{"formula": "Fr2Be3S4", "sg": "Ibam, #72", "xc": "HSE06", "computed smallest direct gap [eV]": 3.99, "computed band gap in the presence of spin-orbit coupling [eV]": 3.82, "computed minimum direct band gap with spin-orbit coupling [eV]": 3.99}
{"formula": "BaNi3S3", "sg": "P63/m, #176", "xc": "HSE06", "computed band gap E_g [eV]": 0.00}
{"formula": "Au2ZnSb", "sg": "C2/m, #12", "xc": "r²SCAN", "electronic DOS at the Fermi energy [per eV per atom]": 0.35}
{"formula": "Sc2Pt2GeSi3", "sg": "Cm", "xc": "r²SCAN", "ε″ (interband, 0.5 eV)": 25, "ε″ (interband, 0.75 eV)": 25, "ε″ (interband, 1 eV)": 31, "ε″ (interband, 1.25 eV)": 29, "ε″ (interband, 1.5 eV)": 27, "ε″ (interband, 2 eV)": 23}
{"formula": "C6H14N4O4S", "sg": "C2/c, #15", "xc": "r²SCAN+rVV10", "hole effective mass at 12° from [101] [m_0]": 21}
{"formula": "Cr3RhTe8", "sg": "R-3m, #166", "xc": "r²SCAN+rVV10", "maximum ρλ over the transport axes [×10⁻¹⁶ Ω m²]": 44.4, "transport spin polarization [%]": 14}
{"formula": "ZrFe6Sn6", "sg": "P6/mmm, #191", "xc": "r²SCAN", "Zr 4d orbital occupancy per atom": 3.4, "occupied Zr 4d band center relative to the Fermi level [eV]": -1.97, "Fe 3d orbital occupancy per atom": 6.8, "occupied Fe 3d band center relative to the Fermi level [eV]": -2.79, "Sn 5s orbital occupancy per atom": 1.4, "occupied Sn 5s band center relative to the Fermi level [eV]": -7.97}
{"formula": "LiLaCd2O4", "sg": "Cmcm", "xc": "r²SCAN shifted to the HSE06 gap", "threshold energy for direct absorption of 1 per micrometer [eV]": 3.52, "computed offset of the absorption onset above the band gap [eV]": 0.44, "threshold energy for direct absorption of 10 per micrometer [eV]": 4.15, "direct contribution to the absorption coefficient at 589 nm [per μm]": 0.00, "maximum theoretical PV efficiency for a 0.5-micrometer-thick absorber (direct absorption only) [%]": 1.4}
{"formula": "C4H6BF4LiO2", "sg": "P212121", "xc": "r²SCAN+rVV10", "formation energy per atom [eV/atom]": -1.35}
{"formula": "NiAuZn", "sg": "Cm, #8", "xc": "r²SCAN", "CIE L*": 79, "CIE 1976 a* coordinate": 3, "CIE 1976 b* coordinate": 0.00, "colour coordinate C* (CIELAB)": 3}
{"formula": "Ti3Au4Al", "sg": "I4/mmm, #139", "xc": "r²SCAN", "real permittivity ε′ at 633 nm": -2.0, "imaginary part of the dielectric constant at a wavelength of 633 nm": 17}
{"formula": "BaNiRh2", "sg": "R-3m, #166", "xc": "r²SCAN", "spectral width of the hyperbolic regime [eV]": 0.40, "absorptive part ε_2 of the interband dielectric function averaged from 800 to 2500 nm": 46}
{"formula": "ThCu4Al8", "sg": "I4/mmm", "xc": "r²SCAN", "spectral width of the hyperbolic regime [eV]": 0.00, "absorptive part ε_2 of the interband dielectric function averaged from 800 to 2500 nm": 70}
{"formula": "LaOsGe3", "sg": "I4mm", "xc": "r²SCAN", "electronic density of states N(E_F) with SO coupling [per eV per atom]": 0.39}
{"formula": "La2Ag3ZnGa4", "sg": "P-4m2, #115", "xc": "r²SCAN", "ε″ (interband, 0.5 eV)": 53, "ε″ (interband, 0.75 eV)": 41, "ε″ (interband, 1 eV)": 27, "ε″ (interband, 1.25 eV)": 22, "ε″ (interband, 1.5 eV)": 20, "ε″ (interband, 2 eV)": 16}
{"formula": "Tl2SrCuCl5", "sg": "Cmc21, #36", "xc": "r²SCAN+rVV10", "formation energy per atom [eV/atom]": -1.62}
{"formula": "Zn5Ga6", "sg": "C2/m", "xc": "r²SCAN", "real permittivity ε′ at 633 nm": -29, "imaginary part of the dielectric constant at a wavelength of 633 nm": 47}
{"formula": "SrRuF6", "sg": "P-1, #2", "xc": "r²SCAN", "elastic constant C44 [GPa]": 29.8, "elastic constant C55 [GPa]": 33.8, "elastic constant C66 [GPa]": 24.9, "elastic constant C14 [GPa]": 3.7, "elastic constant C15 [GPa]": 3.2, "elastic constant C16 [GPa]": 0.9}
{"formula": "CsKPdH4", "sg": "I-4m2, #119", "xc": "r²SCAN", "electron effective mass in the ab plane [m_0]": 0.60, "electron effective mass along the c axis [m_0]": 2.8}
{"formula": "NiPt2Sn4", "sg": "C2/m", "case": "119Sn Mössbauer spectrum", "xc": "r²SCAN", "⟨δ⟩ relative to CaSnO3 or SnO2 [mm/s]": 2.01}
{"formula": "C4H12BKO12Sr", "sg": "P1, #1", "xc": "r²SCAN+rVV10", "shear modulus [GPa]": 16.1, "tensile modulus [GPa]": 42.8, "Poisson's ratio ν": 0.33, "D_calc [g/cm³]": 2.30, "bulk modulus of elasticity [GPa]": 39.9, "Ranganathan–Ostoja-Starzewski anisotropy index": 0.84}
{"formula": "Sr2Zr7O16", "sg": "R-3, #148", "xc": "r²SCAN", "ΔE(VB1–VB2) [eV]": 0.13}
{"formula": "Ca2InF7", "sg": "P21/c, #14", "xc": "r²SCAN", "ΔE(VB1–VB2) [eV]": 0.00}
{"formula": "Y6Si2BiTe3", "sg": "C2/m, #12", "xc": "r²SCAN+rVV10", "electronic DOS at the Fermi energy [per eV per atom]": 0.21}
{"formula": "SrScGe", "sg": "P4/nmm, #129", "xc": "r²SCAN", "reflectivity for light of wavelength 450 nm [%]": 39, "reflectivity for light of wavelength 550 nm [%]": 43, "reflectivity for light of wavelength 633 nm [%]": 45, "reflectivity for light of wavelength 650 nm [%]": 45}
{"formula": "Rb4RhAsCl12", "sg": "P4/mmm, #123", "xc": "r²SCAN+rVV10", "⟨V_Bader⟩(Rb) [Å³]": 26.0, "⟨V_Bader⟩(Rh) [Å³]": 12.9, "⟨V_Bader⟩(As) [Å³]": 10.4, "⟨V_Bader⟩(Cl) [Å³]": 28.4}
{"formula": "Fe(NH3)2PO4", "sg": "P21/c, #14", "xc": "r²SCAN+U", "m_h* along b [m_0]": 4.7, "hole effective mass at 6° from the normal to the ab plane [m_0]": 26}
{"formula": "MgGeP2", "sg": "I-42d", "xc": "r²SCAN", "⟨V_Bader⟩(Mg) [Å³]": 6.8, "⟨V_Bader⟩(Ge) [Å³]": 16.8, "⟨V_Bader⟩(P) [Å³]": 32.3}
{"formula": "LaAu2In3", "sg": "C2/m, #12", "xc": "r²SCAN", "Drude plasma frequency [eV]": 3.26, "square root of the mean-square Fermi velocity [×10⁵ m/s]": 5.51, "resistivity–mean free path product (ρλ) [×10⁻¹⁶ Ω m²]": 27.6, "minimum plasma energy ħω_p [eV]": 2.35, "maximum plasma frequency [eV]": 4.11, "resistivity scaling figure of merit ρλ for the best axis [×10⁻¹⁶ Ω m²]": 17.5}
{"formula": "C12H6Br2Cu2FeN8", "sg": "C2/c, #15", "xc": "r²SCAN+rVV10 shifted to the HSE06 gap", "computed offset of the absorption onset above the band gap [eV]": 0.18, "threshold energy for direct absorption of 10 per micrometer [eV]": 2.81, "direct contribution to the absorption coefficient at 589 nm [per μm]": 0.00, "maximum theoretical PV efficiency for a 0.5-micrometer-thick absorber (direct absorption only) [%]": 11.7}
{"formula": "NiIr8", "sg": "I4/mmm, #139", "xc": "r²SCAN", "elastic constant C11 [GPa]": 649, "elastic constant C12 [GPa]": 181, "elastic constant C13 [GPa]": 245, "elastic constant C33 [GPa]": 584, "elastic constant C44 [GPa]": 236, "elastic constant C66 [GPa]": 161}
{"formula": "Mg5Bi", "sg": "Pmmn, #59", "xc": "r²SCAN", "Drude plasma frequency [eV]": 5.36, "square root of the mean-square Fermi velocity [×10⁵ m/s]": 8.16, "resistivity–mean free path product (ρλ) [×10⁻¹⁶ Ω m²]": 14.6, "minimum plasma energy ħω_p [eV]": 4.92, "maximum plasma frequency [eV]": 5.78, "resistivity scaling figure of merit ρλ for the best axis [×10⁻¹⁶ Ω m²]": 12.4}